Calculated properties

## the gas-phase ion-pair formation e⁻ + AsClBr2 → AsBr2⁺ + Cl⁻ + e⁻
B2GP-PLYP-D3(BJ)//ωB97X-D3(BJ) results
remark: not checked against measurements
thermodynamic threshold energy at 0 K: 7.89 eV

## gaseous GaCl2(dmae), name: dichloro(2-dimethylaminoethoxo)gallium
ωB97X-D3(BJ) results
Ga(center)–Cl(ligand) distance: 2.159 Å
gallium–oxygen distance: 1.818 Å
gallium–nitrogen distance: 2.065 Å
Cl–Ga–Cl angle: 114 °
minimum Cl-Ga-N angle: 106 °
largest Cl–Ga–N bond angle: 108 °

## diamond cubic elemental silicon in No. 227, (Sn_Si–B_Si) defect complex, in its lowest form at each charge
r2SCAN meta-GGA results
minimum eigenvalue of the elastic dipole tensor P(q = -1), electron chemical potential at the VBM (positive for a defect that expands the host): -4.0 eV
middle of the three eigenvalues of the elastic dipole P, charge state q = -1, Fermi level pinned at the VBM, P > 0 for expansion: -4.0 eV
highest principal component of the elastic dipole tensor, P_max (charge state -1, Fermi level at the valence band maximum, positive for expansion of the host): -2.5 eV

## CO on CH3-passivated amorphous SiO2 with 4.1 Si-bound CH3 groups per square nanometre, coverage 0.69 per nm², intact
ωB97M-V//r2SCAN+rVV10 results
remark: not checked against measurements; one small patch, and a learned potential made the glass
ΔE_ads (negative means binding): -0.22 eV

## clean Si0.25Ge0.75(001)-2×1, band of the Si-H stretch of SiH3 bonded to Si (the lower in wavenumber of 2 such; one mode per cell) at the reacting site after the step Si2H6(g) → Si2H5* + H* (at the two atoms of one dimer (bare Si and bare Si)), 2.5 nm² cell
rev-vdW-DF2 results
remark: the product may have lower forms
mean bond distance of the stretching bonds: 1.525 Å

## the reaction Al(CH3)2(Cp)* → Al(CH3)(Cp)* + CH3* on Al-terminated γ-TiAl(110)
optB88-vdW//rev-vdW-DF2 results
remark: the same calculation in rev-vdW-DF2 missed its lab check; the saddle has no imaginary mode on a rigid slab; the top lies below the separated reactants or products
intrinsic activation energy of the surface step, from the adsorbed reactant: -0.01 eV
saddle-point energy with respect to the gaseous reactant: -1.10 eV

## Hf in place of one Ru atom in the top plane of the stepped Ru(10-15) surface
r2SCAN+rVV10 on rescaled rev-vdW-DF2 geometries results
remark: the same calculation in rev-vdW-DF2 missed its lab check on pure metals
formation energy of substitutional Hf on the Ru site (referenced to the elemental solids): -1.93 eV
segregation energy ΔE_seg referenced to a like site 3.9 Å beneath the surface (negative values favour this site): -0.93 eV

## fifth transition state in the aqueous cleavage of the Si-N bond of Si(NHSiH3)(NH2)2-NH2 (a cluster model of silicon nitride) by HF with H3O⁺, 3 further explicit waters, etchant at 1 mol/L, its parts already together, associative path; at this point: Si-N breaks
ωB97M-V/SMD//B3LYP-D4 results
Wiberg bond index of the Si–N bond to the leaving group: 0.07
net atomic charge of the silicon centre from intrinsic atomic orbitals: 1.85 e
partial charge on the leaving nitrogen from intrinsic atomic orbital analysis: -0.86 e